First-principles data

## tetragonal Hf2FeRh intermetallic (P4/mmm)
r2SCAN results
electronic density of states N(EF) with SO coupling: 0.54 per eV per atom
atomization energy per atom with SOC: 6.04 eV per atom